compound & theory & remark & result \\
\hline
NbAu$_{2}$(11$\bar{2}$0)/Cu$_{2}$CdSiTe$_{4}$(001) & r2SCAN+rVV10 & this method failed a lab check: work of separation & work of separation per unit area 1.48 J/m2 \\
Tl(0001) on La-ended La2SiO5(010) (X1 oxyorthosilicate structure) & r2SCAN+rVV10 & this method failed a lab check: a work of adhesion's change between two substrates & interface separation energy 0.55 J/m2; W$_{ad}$ (capped at 2γ_metal) 0.55 J/m2; θ$_{c}$ 80 ° \\
Bi$_{2}$O$_{2}$Te(103)/Sb$_{2}$Se$_{3}$(101) & r2SCAN+rVV10 & - & work of separation per unit area 0.65 J/m2; shortest film–substrate distance 2.85 angstrom; interface dipole barrier -0.79 eV \\
HfTe$_{2}$(0001)/Mg(0001) & r2SCAN+rVV10 & - & work of separation per unit area 0.51 J/m2; shortest film–substrate distance 2.92 angstrom; contact potential V$_{c}$ 0.98 eV \\
Hf$_{3}$Te$_{2}$(001)/MgO(100) & r2SCAN+rVV10 & this method failed a lab check: work of separation & work of separation per unit area 0.36 J/m2 \\
WSe$_{2}$(0001)/rhombohedral GeTe(11$\bar{2}$0) & r2SCAN+rVV10 & - & work of separation per unit area 0.29 J/m2; shortest film–substrate distance 3.58 angstrom; interface dipole barrier -0.03 eV \\
Pm-3m ScPt(110) on P63/mmc PtSn(10-10) & r2SCAN+rVV10 & - & work of separation per unit area 2.21 J/m2; shortest film–substrate distance 2.61 angstrom; contact potential V$_{c}$ -0.82 eV \\
Pb(001) on BaF2(111) (fluorite structure) & r2SCAN+rVV10 & this method failed a lab check: a work of adhesion's change between two substrates & interface separation energy 0.27 J/m2; W$_{ad}$ (capped at 2γ_metal) 0.27 J/m2; θ$_{c}$ 115 ° \\
Ir(110)/Ag$_{2}$GeO$_{3}$(001) & r2SCAN+rVV10 & this method failed a lab check: work of separation & work of separation per unit area 2.65 J/m2 \\
cubic LaAlO$_{3}$(100)/SrO$_{2}$(001) & r2SCAN+rVV10 & - & work of separation per unit area 0.99 J/m2; shortest film–substrate distance 1.79 angstrom; interface dipole barrier 0.45 eV \\
SrGa$_{4}$(112)/PbS(100) & r2SCAN+rVV10 & this method failed a lab check: work of separation & work of separation per unit area 0.82 J/m2 \\
P-6m2 MoP(10-11) on Fm-3m TiN(100) & r2SCAN+rVV10 & - & work of separation per unit area 2.25 J/m2; shortest film–substrate distance 2.19 angstrom; contact potential V$_{c}$ 1.38 eV \\